Calculated properties

formula	system	method	remark	result
the reaction Ru(acac)3(g) + 3/2 SiH(CH3)3(g) → Ru(s) + 3/2 SiH3OC(CH3)(CHC(CH3)(O))(g) + 21/4 C2H4(g) + 3/2 CO2(g)	acac: acetylacetonate	r2SCAN+rVV10//rev-vdW-DF2	this method missed its lab check, putting depositions too far uphill	ZPE-uncorrected reaction energy (electronic energies only) 5.95 eV; ΔG at 200 °C with each gas at 1 bar 1.22 eV; ΔG at 300 °C with each gas at 1 bar 0.34 eV; ΔG at 400 °C with each gas at 1 bar -0.52 eV
pair of neutral In and Sn atoms in vacuum	b = 0 trajectory on the lowest electronic state found, as a function of relative translational energy	scalar-relativistic Hartree-Fock	not checked against measurements	r_min(E = 1000 eV) 0.727 Å; r_min(E = 3000 eV) 0.525 Å
low-density amorphous InGaZnO4 (5.53 g/cm³)	O atom (bonded to 1 In, 1 Ga and 1 Zn at 1.90 to 2.09 Å), pristine, quenched model 7	HSE06 on r2SCAN geometries	such values missed their lab check; a learned potential made the glass	NQCC C_Q for ¹⁷O 4.16 MHz
H at an interstitial site in amorphous Ga-Zn oxide (Ga:Zn = 1:1 at. ratio)	independent structural model 2 with 162 atoms	HISS	a learned potential made the glass; the activation energy is too high, to judge by measurements	E_m (long-range, from the deepest site), q = +1 1.25 eV